With r2SCAN+rVV10, we obtain for monoclinic K2TeCl6 a lattice vibrational free energy at 200 K of -9 meV/atom.
Calculations on Ag2GeS3 (space group Imm2) with r²SCAN yield a lattice vibrational free energy at 200 K of 0.0 meV/atom.
Calculations on CePd2Ge2 (space group I4/mmm) with r²SCAN yield a lattice vibrational free energy at 50 K of 23 meV/atom, a lattice vibrational free energy at 100 K of 17 meV/atom, a lattice vibrational free energy at 200 K of -8 meV/atom, a lattice vibrational free energy at 298 K of -45 meV/atom, a lattice vibrational free energy at 600 K of -201 meV/atom and a lattice vibrational free energy at 1000 K of -468 meV/atom.
Calculations on Cu(NO3)2 (space group P-1) with r2SCAN+rVV10 yield a lattice vibrational free energy at 600 K of 6 meV/atom.
With r²SCAN, we obtain for ordered MgGeAs1.5P0.5 (space group C2) a lattice vibrational free energy at 298 K of -8 meV/atom.
With r2SCAN+rVV10, we obtain for SrSn3S4 (space group Pm) a lattice vibrational free energy at 200 K of -1 meV/atom.
Calculations on GaGeAsSe (space group P3m1) with r2SCAN+rVV10 yield a lattice vibrational free energy at 200 K of 7 meV/atom.
Calculations on TlH2PO3 (space group Pna21) with r²SCAN yield a lattice vibrational free energy at 600 K of 2 meV/atom.
Calculations on CuGaTeSe (space group R3m) with r2SCAN+rVV10 yield a lattice vibrational free energy at 200 K of -5 meV/atom.
Calculations on RbPt(SO4)2 (space group P-1) with r²SCAN yield a lattice vibrational free energy at 50 K of 86 meV/atom, a lattice vibrational free energy at 100 K of 84 meV/atom, a lattice vibrational free energy at 200 K of 72 meV/atom, a lattice vibrational free energy at 298 K of 53 meV/atom, a lattice vibrational free energy at 600 K of -35 meV/atom and a lattice vibrational free energy at 1000 K of -204 meV/atom.
Calculations on Mn2Ga2S5 (space group P-3m1) with r2SCAN+rVV10 yield a lattice vibrational free energy at 298 K of -6 meV/atom.
With r2SCAN+rVV10, we obtain for BaAg2GeSe2S2 (space group C2) a lattice vibrational free energy at 600 K of -200 meV/atom and a lattice vibrational free energy at 1000 K of -467 meV/atom.
Calculations on SnHPO3 (space group Cc) with r2SCAN+rVV10 yield a lattice vibrational free energy at 600 K of 0.0 meV/atom.
With r²SCAN, we obtain for berthierite (FeSb2S4) (space group Pnma) a lattice vibrational free energy at 50 K of 32 meV/atom, a lattice vibrational free energy at 100 K of 28 meV/atom, a lattice vibrational free energy at 200 K of 8 meV/atom, a lattice vibrational free energy at 298 K of -22 meV/atom, a lattice vibrational free energy at 600 K of -157 meV/atom and a lattice vibrational free energy at 1000 K of -396 meV/atom.
Calculations on Zn2P2S7 (space group C2) with r²SCAN yield a lattice vibrational free energy at 298 K of 8 meV/atom.
With r2SCAN+rVV10, we obtain for Pt(SO4)2 (space group C2/m) a lattice vibrational free energy at 600 K of -1 meV/atom.
Calculations on Mg2CdTe3 (space group Cc) with r2SCAN+rVV10 yield a lattice vibrational free energy at 200 K of -8 meV/atom.
With r²SCAN, we obtain for Mg4HgS5 (space group R3m) a lattice vibrational free energy at 298 K of -3 meV/atom.
With r2SCAN+rVV10, we obtain for As2Se2S (space group C2/m) a lattice vibrational free energy at 200 K of 0.0 meV/atom.
Calculations on CuGaSe2 (space group P3m1) with r²SCAN yield a lattice vibrational free energy at 200 K of -1 meV/atom.
With r2SCAN+U, we obtain for Sr3Co2O4Cl2 (space group I4/mmm) a lattice vibrational free energy at 50 K of 43 meV/atom, a lattice vibrational free energy at 100 K of 40 meV/atom, a lattice vibrational free energy at 200 K of 26 meV/atom, a lattice vibrational free energy at 298 K of 2 meV/atom, a lattice vibrational free energy at 600 K of -112 meV/atom and a lattice vibrational free energy at 1000 K of -321 meV/atom.
Calculations on AgCrZrS4 (space group Imma) with r²SCAN yield a lattice vibrational free energy at 298 K of -8 meV/atom, a lattice vibrational free energy at 600 K of -131 meV/atom and a lattice vibrational free energy at 1000 K of -353 meV/atom.
With r2SCAN+rVV10, we obtain for AgSbS2 (space group Pnma) a lattice vibrational free energy at 50 K of 28 meV/atom, a lattice vibrational free energy at 100 K of 21 meV/atom, a lattice vibrational free energy at 200 K of -3 meV/atom, a lattice vibrational free energy at 298 K of -39 meV/atom, a lattice vibrational free energy at 600 K of -190 meV/atom and a lattice vibrational free energy at 1000 K of -451 meV/atom.
Calculations on Ga5As3Se3 (space group Pmm2) with r2SCAN+rVV10 yield a lattice vibrational free energy at 200 K of 8 meV/atom.
Calculations on AgOCN (space group P21/m) with r2SCAN+rVV10 yield a lattice vibrational free energy at 50 K of 91 meV/atom, a lattice vibrational free energy at 100 K of 86 meV/atom, a lattice vibrational free energy at 200 K of 68 meV/atom, a lattice vibrational free energy at 298 K of 42 meV/atom, a lattice vibrational free energy at 600 K of -72 meV/atom and a lattice vibrational free energy at 1000 K of -273 meV/atom.